We ran DFT (PBEsol) on Bi1 O6 Pb2 Sc1 in Fm-3m, no. 225 and found that its minimum optical phonon frequency ω_min at the Γ point (imaginary modes negative) is -183.8 1/cm.

When Pd1 Se1 Tl1 in C2/m, no. 12 is calculated with PET-OMat-S (machine-learned potential), the minimum optical phonon frequency ω_min at the Γ point (imaginary modes negative) is 45.21 1/cm.

We ran PET-OMat-S (machine-learned potential) on Bi1 Eu3 Na3 Sb2 in P-62m, no. 189 and found that its minimum optical phonon frequency ω_min at the Γ point (imaginary modes negative) is 56.31 1/cm.

When MgZn4SSe4 in I-4m2 is calculated with PET-OMat-S (machine-learned potential), the minimum optical phonon frequency ω_min at the Γ point (imaginary modes negative) is 47.87 1/cm.